Formula & Space group & Method & R at λ = 450 nm [%] & R at λ = 550 nm [%] & R at λ = 633 nm [%] & R at λ = 650 nm [%] \\
\hline
Fe3Rh2Pd & P4/mmm & r²SCAN & 57 & 55 & 56 & 56 \\